r2SCAN meta-GGA run on NiCoPd2Te6 in R3 finished: Bader volume averaged over Ni sites = 13.1 Å^3, Bader volume averaged over Co sites = 12.9 Å^3, Bader volume averaged over Pd sites = 18.4 Å^3, Bader volume averaged over Te sites = 28.4 Å^3
r2SCAN meta-GGA run on monoclinic InGa8Al2 in C2/m finished: smallest gallium–gallium separation d_min = 2.56 angstrom, minimum gallium–aluminum bond distance d_min = 2.60 angstrom, minimum indium–gallium bond distance d_min = 2.74 angstrom
r2SCAN meta-GGA run on Mn2PdAu3 in Cmmm finished: magnetization M = 0.00 Bohr magnetons per atom
r2SCAN meta-GGA run on triclinic CsAg2HgF8 in P-1 finished: formation energy = -1.64 eV per atom